First-principles data

We ran DFT-PBEsol on substitutional zirconium on the hafnium site (Zr(Hf)) in HfMnAu4 (space group P4/mmm) (1 out of 4) and found that its near-Fermi-level density of states (DOS, window half-width ≈ 0.4 eV) is 0.432 states/eV per atom, its spin polarization around the Fermi energy is 15.85 %, its total spin magnetic moment of the cell is 15.53 Bohr magnetons and its largest single-site spin moment (m_max) is 3.976 Bohr magnetons. We ran DFT-r2SCAN on Ti substituting for Pd (site 2 of 2) in D022 NbPd3 (space group I4/mmm) (1 in 27) and found that its length of lattice vector a is 3.903 Å, its unit cell dimension c is 8.063 Å, its avg. dopant–NN distance (12 neighbors) is 2.789 Å and its relative change in mean atomic volume is 0.549 %.